Calculated properties

gaseous ZnEt(iBu)⁺, doublet, cation of: ethyl(isobutyl)zinc | ωB97X-D3(BJ) | zero-point energy: 4.999 eV
gaseous InMe3(thf), name: trimethyl(tetrahydrofuran)indium | ωB97X-D3(BJ) | zero-point energy: 6.154 eV
gaseous IrCl⁻, quartet, anion of: iridium monochloride | ωB97X-D3(BJ) (remark: a ground state's spin is unsure) | zero-point energy: 0.016 eV | harmonic frequency: 260 cm-1
gaseous BCl3(thf)⁻, doublet, rearranged, anion of: trichloro(tetrahydrofuran)boron | ωB97X-D3(BJ) | zero-point energy: 3.304 eV
gaseous TaF5(CO)⁻, doublet, anion of: carbonylpentafluorotantalum | ωB97X-D3(BJ) | zero-point energy: 0.477 eV | lowest harmonic frequency: 74 cm-1 | highest harmonic frequency: 2008 cm-1
gaseous Mo(OMe), name: methoxomolybdenum | ωB97X-D3(BJ) | zero-point energy: 1.111 eV | lowest harmonic frequency: 66 cm-1 | highest harmonic frequency: 3085 cm-1
gaseous ZnMe(SiH3), name: methyl(silyl)zinc | ωB97X-D3(BJ) | zero-point energy: 1.628 eV
gaseous HfMeCl3⁺, doublet, cation of: trichloro(methyl)hafnium | ωB97X-D3(BJ) | zero-point energy: 0.984 eV | lowest harmonic frequency: 68 cm-1 | highest harmonic frequency: 3219 cm-1
gaseous GeBr, name: bromogermylidyne radical | ωB97X-D3(BJ) | zero-point energy: 0.019 eV | harmonic frequency: 309 cm-1
gaseous SbH2(OiPr), name: dihydrido(isopropoxo)antimony | ωB97X-D3(BJ) | zero-point energy: 3.066 eV
gaseous SiH(NSi2H6)⁻, doublet, anion of: (disilylamido)hydridosilicon | ωB97X-D3(BJ) | zero-point energy: 1.730 eV
gaseous LuH2⁻, singlet, anion of: lutetium dihydride | ωB97X-D3(BJ) | zero-point energy: 0.181 eV
gaseous SiCl2I⁺, singlet, cation of: dichloroiodosilyl radical | ωB97X-D3(BJ) | zero-point energy: 0.142 eV
gaseous RuBr2, name: ruthenium dibromide | ωB97X-D3(BJ) | zero-point energy: 0.040 eV
gaseous ZrFCl2, name: dichlorofluorozirconium | ωB97X-D3(BJ) | zero-point energy: 0.110 eV
gaseous Al(iBu)2⁻, singlet, anion of: diisobutylaluminium | ωB97X-D3(BJ) | zero-point energy: 6.544 eV
gaseous AsO(OH)2⁺, singlet, cation of: dihydroxooxoarsenic | ωB97X-D3(BJ) | zero-point energy: 0.866 eV | lowest harmonic frequency: 236 cm-1 | highest harmonic frequency: 3713 cm-1
gaseous [(LiF)2]⁺, doublet, cation of: lithium fluoride dimer | ωB97X-D3(BJ) | zero-point energy: 0.144 eV
gaseous S(OMe)2⁻, doublet, anion of: dimethoxosulfur | ωB97X-D3(BJ) | zero-point energy: 2.216 eV
gaseous ZnMe(StBu)⁺, doublet, cation of: (tert-butanethiolato)(methyl)zinc | ωB97X-D3(BJ) | zero-point energy: 4.332 eV
gaseous AlH2Ph⁻, doublet, anion of: dihydrido(phenyl)aluminium | ωB97X-D3(BJ) | zero-point energy: 2.782 eV
gaseous FeCpH, name: (cyclopentadienyl)hydridoiron | ωB97X-D3(BJ) | zero-point energy: 2.421 eV
gaseous AlMe2(StBu), name: (tert-butanethiolato)dimethylaluminium | ωB97X-D3(BJ) | zero-point energy: 5.352 eV
gaseous (SiCl3)2O⁺, doublet, cation of: hexachlorodisiloxane | ωB97X-D3(BJ) | zero-point energy: 0.471 eV